Simulation summary

Fe₃Mn₄PrO₁₂ (Im3̄); PBE+U; formation energy -2.01 eV/atom
platinum disulphide (PtS₂) (P6₃mc); r2SCAN (remark: doubtful: it includes the strain energy of another functional's geometry); formation energy -0.45 eV/atom [measured: PtS2 (P-3m1): formation enthalpy = -26 kcal/mol (298 K)]